Formula  Symmetry  System  Method  Remark  Result
bismuth oxytelluride  I4/mmm, no. 139  Se on the O site (SeO), 1 out of 10  r²SCAN  -  substitution energy E_sub 3.0 eV
(11-20)-oriented ordered In0.5Ga0.5O surface  R-3m, no. 166  6.0 Å thick film  HISS  -  VBM depth below vacuum 4.5 eV
(001)-oriented IrPTe surface  P213, no. 198  15.1 Å thick film  LDA  doubtful: it includes the strain energy of another functional's geometry  surface formation energy 1.4 J m⁻²
Au4Ca2SO7  P1, no. 1  pair in the middle configuration  vdW-DF3-opt1  doubtful: it includes the strain energy of another functional's geometry  E(pair) − E(isolated defects) -0.042 eV
SnK2Se3  P-1, no. 2  neutral Sn self-interstitial (Sn_i), 36-atom simulation cell, with respect to the elemental phases  PBEsol  -  ΔEf 0.7 eV
(0001)-oriented Ru3Nb surface  P63/mmc, no. 194  4.3 Å thick film  rMS-RPBEl  -  WF 4.5 eV
(110)-oriented NbTi surface  P4/nmm, no. 129  9.2 Å thick film  PBEsol  -  calculated energy gap 0.0 eV
L21 SnCo2Mn  -  Pd on the Mn site (PdMn), 1 out of 8  optPBE-vdW  -  D(E) averaged from about 0.4 eV below to about 0.4 eV above EF 0.491 states/eV per atom; spin polarisation of the electronic states near the Fermi level 18.20 %; total spin moment ms of the cell 38.9 Bohr magnetons; largest local spin magnetic moment μ_spin 3.211 Bohr magnetons
K2Sr2Ge2O7  P-3  -  PBEsol  -  CBM effective mass 0.45 mₑ
CuRh2Hf  P4/mmm, no. 123  neutral O at an interstitial site (O_i), 32-atom simulation cell, with respect to the elemental phases  LDA  doubtful: it includes the strain energy of another functional's geometry  ΔEf -1.8 eV
NiPtO3  R-3  (11-20) surface, 10.3 Å film  r2SCAN+rVV10  not the ground state; doubtful: it includes the strain energy of another functional's geometry  surface formation energy 2.1 J m⁻²
RhTlFr2F6  Fm-3m, no. 225  -  PET-MAD-S 1.6 (machine-learned potential)  -  vL (polycrystal) 3.030 km/s; polycrystalline transverse sound velocity 1.625 km/s; θD from elastic constants 198.5 K
(100)-oriented BiSr2RbO5 surface  Immm, no. 71  8.5 Å thick film  HSE06  -  calculated energy gap 2.8 eV
Ru2HfSi2  I4/mmm, no. 139  Ge on the Si site (GeSi), 1 out of 10  rMS-RPBEl  doubtful: it includes the strain energy of another functional's geometry  substitution energy E_sub 0.7 eV
AuPd5Sr8  I-4, no. 82  -  r2SCAN+SOC  doubtful: it includes the strain energy of another functional's geometry  formation energy from the elements -0.5 eV atom⁻¹
Zn2SiO4-V  Imma  Mn substituting for Si, 1 in 4  r2SCAN+rVV10  -  substitution energy E_sub 4.1 eV